DFT results

compound; space group; case; functional; calculated band gap [eV]
trigonal In2AlP3; P3m1; using the In2AlAs3 cell parameters; PBE0@PBE; 1.91
trigonal Mg2SSe; P3m1; uniaxially strained by +2% along [0001], zero transverse strain; PBE0@PBE; 4.36
monoclinic SnMgGe2N4; Cm; -; HSE06@PBE; 1.64
tetragonal MnSn2; I4/mcm; -; LAK; 0.00